1. w-aluminium nitride, Al-site Si (SiAl), charge +1: PBEsol distance between Si and its 4 nearest N neighbours 1.78 Å, spring constant along the Si–N axis for each of the 4 nearest N atoms 11.4 eV/Å²